First-principles data

[PBEsol] LuAlCO (P63mc): Debye temperature from elastic constants = 547.6 K
[PBEsol] K2LiYI6 (R3): Debye temperature from elastic constants = 113.6 K
[HSE06] MgBeGeSiAs4 (No. 82): Debye temperature from elastic constants = 374.8 K
[PBEsol] Sr2GaPO6 (Fm-3m): Debye temperature from elastic constants = 684.4 K
[HSE06] Cr2Tl (No. 139): Debye temperature from elastic constants = 388.3 K
[PBEsol] SrMgPO4F (No. 15): Debye temperature from elastic constants = 493.1 K
[PET-OMat-S+D3(BJ) (machine-learned potential)] Li2Ga2S3Se (No. 5): Debye temperature from elastic constants = 311.1 K
[SevenNet-0+D3(BJ) (machine-learned potential)] LaPbSOCl (No. 6): Debye temperature from elastic constants = 176.3 K
[PBEsol] Y2AlInO6 (No. 14): Debye temperature from elastic constants = 545.6 K
[HSE12s] Cs2RbTlF4 (No. 10): Debye temperature from elastic constants = 168.0 K
[HSE06] SrZrNi2 (No. 123): Debye temperature from elastic constants = 289.3 K
[PBEsol] Sr2MgCu (No. 99): Debye temperature from elastic constants = 210.5 K
[PBEsol] AlWCN (No. 156): Debye temperature from elastic constants = 421.1 K
[PBEsol] CoSnSi (No. 216): Debye temperature from elastic constants = 319.6 K
[PET-OMat-S (machine-learned potential)] Ga2Al2PSb3 (Amm2): Debye temperature from elastic constants = 280.9 K
[HSE06] Sr2Bi2O2Te3 (C2/m): Debye temperature from elastic constants = 154.9 K
[PBEsol] Cd2Sn3O8 (No. 12): Debye temperature from elastic constants = 325.1 K
[HSE06] Fe2PdAl3 (No. 164): Debye temperature from elastic constants = 624.0 K
[PBEsol] GaBP2 (No. 115): Debye temperature from elastic constants = 618.5 K
[PET-MAD-S 1.6 (machine-learned potential)] Ga2BNP2 (No. 8): Debye temperature from elastic constants = 608.0 K
[HISS] LiLa2AuO2Te2 (No. 115): Debye temperature from elastic constants = 251.2 K
[PBEsol] Ba2BO3Cl (No. 164): Debye temperature from elastic constants = 280.6 K
[GAM] LiScTe2 (P-3m1): Debye temperature from elastic constants = 227.9 K
[PBEsol] ZnIn4P4S (No. 160): Debye temperature from elastic constants = 297.9 K
[PBEsol] ScHfNbO6 (No. 163): Debye temperature from elastic constants = 535.8 K
[r2SCAN] KSbO2 (C2/c): Debye temperature from elastic constants = 261.3 K
[PBEsol] Al2AsSb (R-3m): Debye temperature from elastic constants = 322.3 K
[PBEsol] RuPdGa2 (No. 225): Debye temperature from elastic constants = 332.0 K
[HSE06] Sc2SeTe (R-3m): Debye temperature from elastic constants = 288.5 K
[MACE-MPA-0 (machine-learned potential)] Ag4SrPbO4 (No. 5): Debye temperature from elastic constants = 159.4 K
[PBEsol] NbMoAgAl5 (No. 25): Debye temperature from elastic constants = 521.6 K
[GAM] NaGeCl3 (No. 161): Debye temperature from elastic constants = 143.4 K